crystal, case, functional, shortest bond length from V to Cl [Å], longest bond length from V to Cl [Å], bond length from V to oxo [Å], bond length from V to hydroxide [Å], bond length from V to water [Å]
[VOCl₂(OH)(H₂O)]⁻ anion in water, "distorted trigonal bipyramidal, doublet", B3LYP-D4/C-PCM with no outer waters, 2.354, 2.371, 1.601, 1.877, 2.131